Simulation summary

α-WB (I41/amd, No. 141) | r2SCAN, harmonic | lowest zone-center optical phonon frequency from r2SCAN (imaginary modes shown as negative): 126 cm⁻¹ | r2SCAN wavenumber of the highest optical mode at Γ excluding the non-analytical term: 647 cm⁻¹ | lowest r2SCAN vibrational frequency among modes that double the unit cell (negative for an imaginary mode): 71 cm⁻¹ | softest unstable phonon frequency calculated with the r2SCAN functional (negative, or 0 if there is none): 0 cm⁻¹ | r²SCAN maximum phonon frequency ω_max: 695 cm⁻¹ | average phonon frequency ⟨ω⟩ calculated with r2SCAN: 369 cm⁻¹